First-principles data

When perovskite potassium metatantalate is calculated with PET-MAD-S 1.6 (machine-learned potential), the G_VRH is 117.5 GPa, the isotropic Young's modulus in the Voigt–Reuss–Hill (VRH) scheme is 290.1 GPa, the Poisson's ratio νH in the Hill approximation is 0.234, the aggregate compressional wave velocity VP is 6.960 km/s, the isotropic aggregate VS is 4.102 km/s and the Debye temperature (elastic) is 579.4 K. When it is measured, the shear modulus is 124 GPa, the Young's modulus is 316 GPa, the Poisson's ratio is 0.27 and the Debye temperature is 311 K (single crystal).